When NaLaTi2O6 in Pmn21 is calculated with DFT-r2SCAN, the flatness of the equilibrium shape is 1.04 and the mean surface energy of the equilibrium shape is 1.13 J/m².